With DFT (r2SCAN), we obtain for a substitutional nitrogen impurity at the arsenic site in cubic boron arsenide (#216) (neutral) a nearest-neighbor N–B distance (4 B atoms) of 1.72 Å and a spring constant along the N–B axis for each of the 4 nearest B atoms of 2.0 eV/Å².